Q: What does DFT (r2SCAN) give for GeHf$_{2}$Pt$_{2}$Sn (space group No. 160)?
A: The volume is 20.3 Å³ per atom.

Task: estimate the hybrid DFT (HSE06) result for IrLu$_{2}$MgO$_{6}$ (space group No. 148).
Answer: net magnetic moment 0.10 μB per atom

Task: estimate the r²SCAN+rVV10 result for Al$_{2}$SeTe (space group No. 5) (remark: doubtful: it includes the strain energy of another functional's geometry).
Answer: energy of mixing from AlTe and AlSe in the Fm-3m structure 18.27 meV/atom

Q: What does hybrid DFT (HSE06) give for BIn$_{3}$N$_{2}$P$_{2}$ (space group No. 115)?
A: The volume is 16.6 Å³ per atom.

Q: What does DFT-PBEsol give for Co$_{6}$LuMgTi$_{4}$ (space group No. 139)?
A: The volume is 13.4 Å³ per atom.

Task: estimate the vdW-DF3-opt1 result for Hg$_{3}$La$_{2}$Sr (space group No. 123) (+1.5% shear strain between [100] and [001]).
Answer: density of states within about 0.2 eV of the Fermi level 1.011 states/eV per atom, energy relative to the unstrained cell 0.515 meV/atom and shear stress 0.379 GPa

Q: What does N12 give for AlLaSe$_{2}$ (space group No. 11) (remark: doubtful: it includes the strain energy of another functional's geometry)?
A: The formation energy is -1.22 eV per atom.

Task: estimate the CAM-B3LYP result for Bi2S2Se (space group R-3m) (+1.6% uniaxial strain along [1-100]).
Answer: calculated band gap 4.04 eV